{"formula": "chd adsorbed on Si-terminated TiSi(210) (axes b < c < a)", "case": "chd: 1,3-cyclohexadiene", "xc": "r²SCAN+rVV10//rev-vdW-DF2", "remark": "the same calculation in rev-vdW-DF2 missed its lab check", "adsorption energy (negative if bound) [eV]": -1.26, "formation energy (against CH4(g) and H2(g)) [eV]": 6.14}
{"formula": "O₂ adsorbed on hydroxylated m-ZrO₂(1̄11), 4.5 bridging OH nm⁻²", "case": "associative (non-dissociative) adsorption at 0.75 nm⁻²", "xc": "r²SCAN+rVV10", "shortest bond from adsorbate O to surface Zr [Å]": 2.71, "largest change in O-O bond length on adsorption [Å]": 0.001}
{"formula": "a-InGaZnO₄ at a low density of 5.53 g/cm³", "case": "Ga atom (bonded to 4 O; 3.59 Å from the defect) at an O vacancy (charge 0; the missing O was bonded to 3 In; nearest metals In at 1.8 Å, In at 2.3 Å, In at 2.3 Å, Ga at 3.6 Å and Zn at 3.6 Å)", "xc": "r2SCAN meta-GGA", "remark": "not checked against measurements; a learned potential made the glass; with the core hole its sign may differ", "initial-state Ga 1s binding-energy shift (relative to its element's mean in the defect-free film) [eV]": 0.23, "initial-state Ga 1s binding-energy shift (relative to the same atom without the defect) [eV]": 0.11}
{"formula": "solid Ta(C9H20N3)(NMe2)4 (C9H20N3 has SMILES CCN=C([N-]C(C)(C)C)N(C)C)", "case": "P21/c molecular crystal with 4 formula units in the primitive unit cell", "xc": "r²SCAN+rVV10//rev-vdW-DF2", "remark": "the same calculation in rev-vdW-DF2 missed its lab check on differences between like compounds", "static sublimation energy (no vibrations) [kJ/mol]": 132.5, "sublimation enthalpy at 298 K [kJ/mol]": 129.7}
{"formula": "reaction Mo(PhEt)* → Mo* + PhEt* on Mo(110)", "case": "PhEt: ethylbenzene", "xc": "harmonic transition-state theory on rev-vdW-DF2", "remark": "this method missed its lab check on barriers", "log10 of the forward rate constant in s⁻¹ (200 °C)": 8.1, "log10 of the forward rate constant in s⁻¹ (300 °C)": 8.9, "log10 of the forward rate constant in s⁻¹ (400 °C)": 9.5, "log10 of the backward rate constant in s⁻¹ (300 °C, per site at unit coverages)": 8.6}
{"formula": "amorphous HfO2 with 6.7 OH per nm²", "case": "MoCl5 adsorbed, 1.19 nm² cell, gas at 10 Pa", "xc": "transition-state theory on r²SCAN+rVV10", "remark": "not checked against measurements; includes a rearrangement of the surface; one patch of a glass that a learned potential made", "log10 of the equilibrium fractional coverage by the intact molecule, ignoring reactions (250 °C)": 0.0}
{"formula": "LaF₃ (0001)", "case": "reaction La* + F* + Hhfac(g) → La(hfac)* + HF(g) at a top La atom (originally bonded to 9 F), surface area of 1.33 nm² per cell", "xc": "rev-vdW-DF2//r²SCAN+rVV10", "remark": "not checked against measurements", "reaction energy of the ligand's uptake [eV]": -0.19}
{"formula": "bixbyite indium sesquioxide", "sg": "Ia3̄, No. 206", "case": "Al substituting for In, In site with S₆ symmetry, neutral charge state, defect concentration 1 × 10²⁰ cm⁻³", "xc": "HSE06 (partly with r²SCAN force constants) + T-matrix and Boltzmann transport", "remark": "the same calculation in r2SCAN missed its lab check", "lattice thermal conductivity at 200 K [W/(m K)]": 20.1, "lattice thermal conductivity at 400 K [W/(m K)]": 8.90, "lattice thermal conductivity at 600 K [W/(m K)]": 6.03}
{"formula": "polar o-Hf₀.₅Zr₀.₅O₂ with 6.25% of the cations replaced by Ga and 1.56% of the O sites left vacant as compensation", "case": "in-plane lattice fixed to the polar phase's (001) plane at -2% biaxial strain, most stable orientation of this phase, one Hf₁₅Zr₁₅Ga₂O₆₃ special quasirandom structure", "xc": "r2SCAN meta-GGA", "remark": "not checked against measurements", "energy relative to the polar Pca21 film [meV per formula unit]": -18.4}
{"formula": "the gas-phase dissociative ionization e⁻ + SnMeF3 → SnMeF2⁺ + F + 2 e⁻", "xc": "ωB97M-V//ωB97X-D3(BJ)", "remark": "not checked against measurements", "thermochemical threshold energy at 0 K [eV]": 13.21}
{"formula": "Si-H cleavage by HF(aq) in Si(OH)₂F-H", "case": "associative pathway, 3 additional explicit waters, etchant concentration 1 mol/L", "xc": "DLPNO-CCSD(T)/CBS//B3LYP-D4 plus ωB97M-V/SMD solvation", "remark": "this method missed its lab check", "Gibbs energy barrier at 25 °C (largest rise from the reactants or any minimum reached first) [kJ/mol]": 76.0, "log10 of the Eyring rate per bond in s⁻¹ (25 °C, 1 mol/L of etchant)": -0.5}
{"formula": "polar o-HfO₂ with 6.25% of the cations replaced by B and 1.56% of the O sites left vacant as compensation", "case": "zero pressure, one Hf₃₀B₂O₆₃ SQS", "xc": "HSE06 hybrid DFT", "remark": "not checked against measurements", "lattice constant a [Å]": 5.237, "lattice constant b [Å]": 5.065, "lattice constant c [Å]": 5.042}